compound  system  functional  remark  E(TS) − E(free molecule) − E(empty glass) [eV]  E_act with respect to the molecule's most favorable state next to the bond [eV]
silicon oxycarbide (amorphous, 9 at% C, 0 at% H, model formula Si42C10O64)  reaction Si-O + H2S → Si-SH + H-O of one molecule with one Si-O bond, attack on Si bonded to 3 O and 1 C, cleaving one typical 1.66 Å bond to O that bridges 2 Si at 129°  r2SCAN on r2SCAN+rVV10 geometries  barely checked against measurements; the glass is a bond-switching model; probably about 0.2 eV too low, to judge by coupled cluster on molecules; a higher saddle may lie on the way  2.73  2.84
hydrogenated amorphous silicon carbonitride (SiCN:H) with 21% H (modelled as Si46N32C26H28)  reaction Si-C + H2 → Si-H + H-C of one molecule with one Si-C bond, mean over 3 typical bonds  r2SCAN on r2SCAN+rVV10 geometries  barely checked against measurements; the glass is a bond-switching model; this glass's gap and easiest reactions may be those of defects; probably about 0.2 eV too low, to judge by coupled cluster on molecules  2.81  2.65